Calculated properties

According to PET-OMAD-S (machine-learned potential), SnHfS4 (C2/c, monoclinic) has an aggregate shear-wave velocity VS of 1.957 km/s and a θD from elastic constants of 226.2 K.